Simulation summary

According to GGA-PBEsol, the band of the O-H stretch of hydrogen-bonded OH bonded to two Zn (one mode per cell) at the reacting site before the step O-AlCl2* + H2O → O-AlCl(OH)* + HCl (earlier: AlCl3 monomer binds at O-H and loses Cl as HCl) on a-InGaZnO4 terminated by OH at an areal density of 6.9 nm⁻² (1.2 nm² cell) (remark: such values missed their lab check in r2SCAN+rVV10; one small patch, and a learned potential made the glass) has a harmonic vibrational wavenumber ν̃ of 3429 cm-1.

According to r2SCAN-D4/SMD//B3LYP-D4, H3PO4-induced splitting of Si(OSiH3)2(OH)-OSiH3 (SiO2 model cluster) at its Si–O bond with H3O⁺ as co-reactant under aqueous conditions (3 further explicit waters, etchant at 1 mol/L, its parts already together, associative path) (remark: this method missed its lab check) has a Gibbs energy of activation at 25 °C taken as the largest increase from the reactants or any preceding minimum of 73.8 kJ/mol and a base-10 logarithm of the per-bond Eyring rate in s⁻¹ at 25 °C and a pre-associated etchant concentration of 1 mol L⁻¹ of -0.1.

At the r²SCAN level, an O atom (neighbours Ga at 1.93 Å (which has 4 O), In at 2.04 Å (4 O), In at 2.20 Å (5 O), In at 2.50 Å (5 O); 2.03 Å from the defect) at an O vacancy (charge +2; the missing O was bonded to 1 In, 1 Ga and 1 Zn; nearest metals Ga at 2.1 Å, Zn at 2.1 Å, In at 2.2 Å, Ga at 3.1 Å and Ga at 3.3 Å) in amorphous 3:2:1 indium-gallium-zinc oxide (remark: such values missed their lab check; a learned potential made the glass) shows a ¹⁷O quadrupolar coupling constant C_Q of 2.46 MHz and a quadrupolar asymmetry of 0.50.

According to rev-vdW-DF2 with HSE06 band edges, interstitial K in orthorhombic Sb2Se3 (Pnma) (with the pure elements as reservoirs) (remark: a lower state may be missing; not converged with the cell's size; not checked against measurements) has a defect formation energy E^f for a mid-gap Fermi level of -0.91 eV and a q minimizing the formation energy E_f(q) at EF = Eg/2 above the VBM of 1 e.

At the rev-vdW-DF2 level, the reaction Al(hfac)Cl2* → Al(hfac)Cl* + Cl* on Al/Cu-terminated θ-CuAl2(101) (hfac: hexafluoroacetylacetonate) (remark: this method missed its lab check; the surface itself rearranges; an earlier saddle may be higher) shows an activation energy from the adsorbed reactant of 0.24 eV.

At the ωB97M-V/SMD//B3LYP-D4 level, the second intermediate in the aqueous cleavage of the Si-O bond of SiF3-OSn(OH)3 (a cluster model of a silicate of Sn) by H3PO4 (3 further explicit waters, etchant at 1 mol/L, associative path; at this point: adduct) shows a Wiberg bond index (WBI) for the Si-O bond to the departing group of 0.50, an IAO net charge q(Si) of the central atom of 2.04 e and an IAO charge q(O) of the leaving atom of -0.84 e.

According to GGA-PBEsol, the band of the O-H stretch of OH bonded to Hf (one mode per cell) at the reacting site before the step O-H* + SiMe3(NMe2) → O-SiMe3* + HNMe2 on a-HfO2 terminated by OH at an areal density of 6.7 nm⁻² (1.2 nm² cell) (remark: one small patch, and a learned potential made the glass) has an average length of the bonds undergoing the stretching vibration of 0.969 Å.

According to G0W0@ωB97X-D3(BJ)//ωB97X-D3(BJ), gaseous TaF5(NH3) (name: amminepentafluorotantalum) (remark: not checked against measurements) has a binding energy of occupied level 13, counted from the highest, with levels of like energy grouped of 36.6 eV.